DFT results

| Crystal | Space group | Case | Theory | Remark | γ_surf [J/m²] |
|---|---|---|---|---|---|
| PdPt4Au(001) slab | C2/m, no. 12 | - | PBEsol | - | 1.33 |
| AlIr2O6 | C2/m | (010) surface | r2SCAN | - | 1.63 |
| Li6TaSb17O48 | C2 | (11-1) surface | r2SCAN | - | 0.82 |
| MnFeCo2(310) slab | P4/mmm, no. 123 | - | r2SCAN | - | 2.72 |
| TiNiAu(001) slab | P4/nmm, no. 129 | non-spin-polarized | r²SCAN+rVV10 | - | 1.93 |
| Ca5YGe3(101) slab | Imm2, no. 44 | - | r2SCAN | - | 0.61 |
| La(SeO3)F(20-1) slab | P2_1/c, no. 14 | - | r2SCAN | - | 0.58 |
| La3Mg3Ni2Ag(20-21) slab | P-62m, no. 189 | non-spin-polarized | PBEsol | - | 0.96 |
| LiAgCu2I4(111) slab | I-42m, no. 121 | - | r2SCAN | - | 0.16 |
| Zr2Ir | I4/mcm | (112) surface | r2SCAN | - | 2.02 |
| SrNb2Se4(11-1) slab | P2_1/m, no. 11 | - | r²SCAN+rVV10 | - | 0.77 |
| MgGaSbTe(10-17) slab | R3m, no. 160 | - | r²SCAN+rVV10 | - | 0.67 |
| Ge3Si(10-13) slab | P3m1, no. 156 | - | r2SCAN | may be polar | 1.30 |
| HgSb2O6(0001) slab | P-31m, no. 162 | - | r2SCAN | - | 0.57 |
| K2Hg(11-22) slab | P6_3/mmc, no. 194 | - | r²SCAN+rVV10 | - | 0.07 |
| SrCo2Al9 | P6/mmm | (10-11) surface, no spin | r2SCAN | - | 1.49 |
| Li3MgBeAl7Sb4Te8(010) slab | P1, no. 1 | - | r²SCAN+rVV10 | - | 0.39 |
| Ca5Ta4O15 | P321 | (0001) surface | r2SCAN | - | 0.82 |
| KThPt4(110) slab | F-43m, no. 216 | - | r2SCAN | - | 1.03 |
| LiAgRe2O8 | I-4 | (101) surface | r2SCAN | - | 0.15 |
| LiSrLa3ZnSb2O12 | P21 | (011) surface | r2SCAN | may be polar | 1.44 |
| ZrGe2 | Cmcm | (130) surface | r2SCAN | - | 1.29 |
| Zn8Be8Ge16PN31(10-1) slab | P1, no. 1 | - | r2SCAN | - | 1.94 |
| Mo13N24(0001) slab | P-6m2, no. 187 | - | r2SCAN | - | 1.08 |